Simulation summary

Crystal & Space group & Case & Method & Remark & Result & expt. \\
\hline
rocksalt NbC & - & - & RPBE+SOC & - & mean density of states in a window of roughly ±0.2 eV centred on E$_F$ 0.374 states/eV per atom; avg. Fermi velocity v$_F$ 7.886 10⁵ m/s & - \\
In$_4$Te$_2$SeS & Pm & - & PBE+D3(BJ) & - & theoretical energy band gap 0.29 eV & - \\
PbGeAs2 & - & sheet, on the lattice of PbSiAs2 & PBEsol & - & average nearest-neighbor distance 2.509 Å; geometric thickness (center to center of the outermost atoms) 5.034 Å; avg. NN distance at the Ge site (4 neighbors) 2.476 Å & - \\
Y$_3$Sc$_4$N$_7$ & Cm & - & PET-OMAD-S (machine-learned potential) & - & Debye temperature from elastic constants 725.6 K & - \\
Au & Im$\bar{3}$m & - & PBE & doubtful & mean density of states in a window of roughly ±0.2 eV centred on E$_F$ 0.280 states/eV per atom & - \\
Nb3Al5 & Pmmm & - & PET-OMat-S (machine-learned potential) & - & bulk elastic modulus 132 GPa & - \\
Ga2AlAs3 & Imm2 & +0.8% uniaxial strain along [010] & GFN1-xTB (tight binding) & - & lowest Γ-point phonon frequency excluding acoustic modes (imaginary reported as negative) 61.36 cm^-1 & - \\
Mn$_2$AsPS$_6$ & - & 2D sheet & LDA & - & maximum local spin moment 3.556 μB & - \\
1T-PtSe$_2$ & - & - & PBE+D3(BJ) & - & a 3.772 Å; unit-cell edge length c 4.818 Å; density 9.877 g/cm^3; average nearest-neighbor distance 2.526 Å; shortest bond length from Se to its first coordination sphere 2.526 Å; maximum first-shell bond length around selenium 2.526 Å & a = 3.724, c = 5.062 Å (trigonal, C6), density 9.53 g/cm³ \\
In$_3$Al$_2$As$_5$ & R3m & +2% biaxial strain in the (0001) plane, other dimensions held & GFN1-xTB (tight binding) & - & E$_{strained}$ − E$_{unstrained}$ 7.534 meV atom⁻¹; average in-plane stress (tensile positive) 2.306 GPa & - \\
Li$_2$TlAl & Fm$\bar{3}$m & - & r2SCAN+rVV10 & - & mean density of states in a window of roughly ±0.2 eV centred on E$_F$ 0.285 states/eV per atom & - \\
BaSr$_2$Ru$_3$O$_9$ & P4/mmm & -1.6% biaxial strain in the (100) plane & PBEsol & - & volume per atom 12.1 Å³/atom & - \\
Ba2LaFeO6 & Fm-3m & - & PBE & - & maximum local spin moment 2.340 μB & - \\
LuGa$_2$AlO$_6$ & R3 & - & PBE & - & harmonic average of the effective mass of holes over crystal directions 2.008 m_e & - \\
Ca2TiSnO6 & P4/mmm & - & PBEsol & - & formation energy -2.66 eV/atom & - \\
CdZnTe$_2$ & P$\bar{4}$m2 & - & Stillinger-Weber (force field) & - & volume per atom 31.1 Å³/atom & - \\
TlVC2 & R3m & - & PBE & - & formation energy 0.94 eV/atom & - \\
Ta$_2$WMoSi$_8$ & Cmm2 & -3% biaxial strain in the (100) plane & PBE & - & theoretical energy band gap 0.00 eV & - \\
Mg2STe & R3m & - & r2SCAN & - & Voigt–Reuss–Hill shear modulus 17.01 GPa; Hill-averaged Young's modulus 45.47 GPa; elastic constant C$_{11}$ 74.34 GPa; elastic constant C$_{12}$ 33.19 GPa; elastic constant C$_{13}$ 29.73 GPa & - \\
KFeSe$_2$ & C2/c & +2% biaxial strain in the (001) plane, other dimensions held & r2SCAN & - & theoretical minimum direct energy gap 1.298 eV & - \\
In2Al3As5 & C2 & +1% biaxial strain in the (001) plane & PBE & - & maximum first-shell bond length around aluminum 2.512 Å; perpendicular strain ε$_⊥$ along the (001) normal -0.777 % & - \\
Bi$_2$InGaO$_6$ & P$\bar{6}$m2 & - & PBEsol0 & - & theoretical energy band gap 2.97 eV & - \\
ZrSiC$_2$ & P3m1 & -0.8% biaxial strain in the (0001) plane & r2SCAN & - & harmonic average of the effective mass of holes over crystal directions 1.113 m_e; E$_{strained}$ − E$_{unstrained}$ 1.827 meV atom⁻¹; average in-plane stress (tensile positive) -2.788 GPa & - \\
Sn$_3$GeO$_8$ & I$\bar{4}$2m & - & HSE06@PBE & - & theoretical energy band gap 2.27 eV & - \\